{"formula": "Ag2MgGeS4", "sg": "Pmn21, orthorhombic", "xc": "DFT (r2SCAN)", "average LO phonon energy [meV]": 38}
{"formula": "Na2Sb4O7", "sg": "C2/c, monoclinic", "xc": "DFT (r2SCAN)", "average LO phonon energy [meV]": 42}
{"formula": "AlVO4", "sg": "I-4", "xc": "DFT (r2SCAN)", "average LO phonon energy [meV]": 87}
{"formula": "BeGeN2", "sg": "I-42d, tetragonal", "xc": "DFT (r2SCAN)", "average LO phonon energy [meV]": 107}
{"formula": "ThNBr", "sg": "P4/nmm, tetragonal", "xc": "r2SCAN+rVV10 and r2SCAN", "average LO phonon energy [meV]": 44}
{"formula": "ZnAl4As4Se", "sg": "R3m, rhombohedral", "xc": "DFT (r2SCAN)", "average LO phonon energy [meV]": 41}
{"formula": "barium selenide BaSe2", "sg": "C2/c, monoclinic", "xc": "r2SCAN+rVV10 and r2SCAN", "average LO phonon energy [meV]": 16}
{"formula": "lithium niobate-type ZnGeO3", "xc": "DFT (r2SCAN)", "average LO phonon energy [meV]": 74}
{"formula": "La3AuSiSe7", "sg": "P63", "xc": "r2SCAN+rVV10 and r2SCAN", "average LO phonon energy [meV]": 23}
{"formula": "iridium bromide IrBr3", "sg": "C2/m, monoclinic", "xc": "r2SCAN+rVV10 and r2SCAN", "average LO phonon energy [meV]": 20}
{"formula": "YBi(AsO4)2", "sg": "I-4m2, tetragonal", "xc": "DFT (r2SCAN)", "average LO phonon energy [meV]": 54}
{"formula": "Nd4O4Se3", "sg": "Amm2", "xc": "DFT (r2SCAN)", "average LO phonon energy [meV]": 34}
{"formula": "zinc indium sulfide ZnIn2S4", "sg": "R3m, rhombohedral", "xc": "r2SCAN+rVV10 and r2SCAN", "average LO phonon energy [meV]": 32}
{"formula": "potassium sodium rhenium hydride KNaReH9", "sg": "Pnma, orthorhombic", "xc": "DFT (r2SCAN)", "average LO phonon energy [meV]": 31}
{"formula": "CsIO3", "sg": "R3m", "xc": "DFT (r2SCAN)", "average LO phonon energy [meV]": 29}
{"formula": "calcium zirconium selenide Ca2ZrSe4", "sg": "Pbam, orthorhombic", "xc": "r2SCAN+rVV10 and r2SCAN", "average LO phonon energy [meV]": 23}
{"formula": "Cd2BeO3", "sg": "Cmc21", "xc": "DFT (r2SCAN)", "average LO phonon energy [meV]": 62}
{"formula": "zinc gallium aluminum telluride ZnGaAlTe4", "sg": "I-4, tetragonal", "xc": "r2SCAN+rVV10 and r2SCAN", "average LO phonon energy [meV]": 27}
{"formula": "BaYCuTe2S", "sg": "Cmcm", "xc": "r2SCAN+rVV10 and r2SCAN", "average LO phonon energy [meV]": 24}
{"formula": "Cd7ZnTe8", "sg": "F-43m", "xc": "r2SCAN+rVV10 and r2SCAN", "average LO phonon energy [meV]": 21}
{"formula": "calcium magnesium sulfide Ca3MgS4", "sg": "P4/mmm, tetragonal", "xc": "DFT (r2SCAN)", "average LO phonon energy [meV]": 29}
{"formula": "1:2 ordered perovskite Ba3CaNb2O9", "xc": "DFT (r2SCAN)", "average LO phonon energy [meV]": 63}
{"formula": "HP-Bi2O3", "xc": "DFT (r2SCAN)", "average LO phonon energy [meV]": 49}
{"formula": "Bi2Se2S", "sg": "R3m", "xc": "r2SCAN+rVV10 and r2SCAN", "average LO phonon energy [meV]": 21}
{"formula": "lutetium yttrium oxide Lu15YO24", "sg": "C2, monoclinic", "xc": "DFT (r2SCAN)", "average LO phonon energy [meV]": 70}
{"formula": "barium tin phosphide Ba3SnP3", "sg": "P21/c, monoclinic", "xc": "r2SCAN+rVV10 and r2SCAN", "average LO phonon energy [meV]": 23}
{"formula": "ZrPN3", "sg": "C2/c, monoclinic", "xc": "DFT (r2SCAN)", "average LO phonon energy [meV]": 80}
{"formula": "SrAl4Sb2O12", "sg": "I4/m, tetragonal", "xc": "DFT (r2SCAN)", "average LO phonon energy [meV]": 60}
{"formula": "Sn4Se3S", "sg": "Pm", "xc": "r2SCAN+rVV10 and r2SCAN", "average LO phonon energy [meV]": 24}
{"formula": "alpha-NaFeO2-type SrHfN2", "sg": "R-3m", "xc": "DFT (r2SCAN)", "average LO phonon energy [meV]": 65}
{"formula": "indium telluride InTe", "sg": "R-3m, rhombohedral", "xc": "r2SCAN+rVV10 and r2SCAN", "average LO phonon energy [meV]": 20}
{"formula": "barium tungsten oxide Ba3WO6", "sg": "C2/m, monoclinic", "xc": "DFT (r2SCAN)", "average LO phonon energy [meV]": 57}